Simulation summary

Q: What does PBE give for B8CaMg in Pmn2_1, #31 (-1.5% isotropic strain within the (001) plane)?
A: The strain energy is 4.621 meV atom⁻¹ and the avg. in-plane stress (+ = tension) is -5.191 GPa.

Task: estimate the BLYP+D3 result for ZnSnSb2 in I-42d (-0.8% uniaxial strain along [001]).
Answer: strain energy 0.268 meV atom⁻¹ and σ (uniaxial, tension positive) -0.306 GPa